Calculated properties

r²SCAN predicts that Ba3SrRhO6 (R-3c) (at 300 K) has a frequency below which heat is carried (50%) of 55 cm-1 and a frequency below which heat is carried (90%) of 161 cm-1.

r²SCAN+rVV10 gives CdAlSbTe (R3m) an isochoric specific heat at 298 K of 0.242 J/(g K).